crystal & symmetry & system & theory & remark & result \\
\hline
aqueous-phase reaction of OH⁻ with Si(OH)3-SiH3 (Si cluster model) that breaks the Si-Si bond & - & 1 M etchant, 2 more waters treated explicitly, associative channel & PBE0-D3(BJ)/SMD//B3LYP-D4 & this method missed its lab check & Gibbs free energy of the product complex relative to the separated reactants at 25 °C -106.9 kJ mol⁻¹ \\
H_ad–Nb_Mo complex, free-standing 2H-phase MoSe2 single layer & - & - & r2SCAN+rVV10 + spin-orbit coupling & the same atoms are lower as another defect; such values missed their lab check & (0/-1) defect level above the top of the valence band 1.60 eV; (0/-1) defect level below the bottom of the conduction band -0.14 eV; absolute (0/-1) transition level (vacuum level = 0) -3.88 eV \\
rock salt AlN with B on 2.08% of the cation sites & - & stress-free, one quasi-random Al47BN48 cell & HSE06 on r2SCAN+rVV10 geometries & the same calculation in r2SCAN+rVV10 missed its lab check & ΔE relative to wurtzite 316.2 meV per formula unit \\
gaseous Ti(C5Me5)(OMe)2 & - & name: dimethoxo(pentamethylcyclopentadienyl)titanium & B2GP-PLYP-D3(BJ)//ωB97X-D3(BJ) & not checked against measurements & vertical ionization energy 5.73 eV; adiabatic ionization potential 5.62 eV \\
Ge(110) with H termination away from the reaction site & - & reaction CH3* + H* → CH4(g) (recombinative desorption) at two bonded surface atoms (Ge-CH3 and Ge-H), surface supercell of 1.36 nm² & HSE06-D3(BJ)//r2SCAN+rVV10 & r2SCAN+rVV10 missed its lab check on barriers; a higher saddle may lie on the way; the surface rearranged as it relaxed & activation energy E_a 2.61 eV; barrier for the back reaction of the adsorbed products 1.80 eV \\
cubic Pt & Fm-3m & unsupported (100) film with a thickness of 0.78 nm, made, 4 atomic layers thick, [011] transport at 300 K, states projected onto atom-centered spheres & PBEsol & - & fraction of the ballistic conductance carried by layer 1 from the top 23.0 %; fraction of the ballistic conductance carried by layer 2 from the top 27.0 % \\
NH_ads → H_ads + N_ads on RhAl(110), Al/Rh-terminated & - & - & optB88-vdW//rev-vdW-DF2 & the same calculation in rev-vdW-DF2 missed its lab check & energy barrier for the surface reaction from the adsorbed initial state 1.75 eV \\
V_O near the a-HfO2/a-Al2O3 interface & - & 0.9 Å into the amorphous HfO2 from interface 1, total charge 0, reaction: among the atoms of the O vacancy + H2, a step that breaks Hf-H, Hf-H and Al-H and forms Hf-H, Hf-H and Al-H & HISS & one path at one site in one model; not checked against measurements & energy of reaction (final minus initial state) 0.00 eV \\